Simulation summary

compound; space group; method; remark; E_form [eV/atom]
infinite-layer SrCuO2; P4/mmm; AM05; doubtful: it includes the strain energy of another functional's geometry; -1.79
trigonal IrPtCu2Al4; P3m1, #156; HSE06; -; -0.71
tetragonal Ag2ZnGeTe4; I-42m, #121; HSE06; -; -0.25
tetragonal AgAuCdGeTe4; I-4, #82; r2SCAN; -; -0.18